DFT results

We ran r2SCAN0 on scheelite-type strontium molybdate (I4_1/a) and found that its calculated max. energy gap near E_F is 6.262 eV and its calculated ε(lowest unoccupied) − ε(highest occupied) is 6.262 eV.